Simulation summary

Calculations on the initial uptake of MoCl5 after the inhibitor (dimethylamino)trimethylsilane (100 Pa; a layer with a one-molecule gap in each cell wherever it stays) on bare Mo(110) versus AlN(0001), with NH$_{2}$ on three in four of the top Al atoms and NH$_{3}$ on the rest (precursor at 10 Pa) with transition-state theory on r²SCAN+rVV10 (no better than guessing on published processes) (remark: this method missed its lab check on sticking probabilities; first steps on ideal surfaces, not a film's selectivity; this approach missed its lab check on selectivity; uptake on AlN may be too low; uptake on Mo(110) may be too high) yield a log10 of the Mo(110)/AlN uptake rate ratio at 250 °C of 3.2, a log10 of the Mo(110)/AlN uptake rate ratio at 400 °C of 3.6 and a log10 of the Mo(110)/AlN uptake rate ratio at 550 °C of 3.8.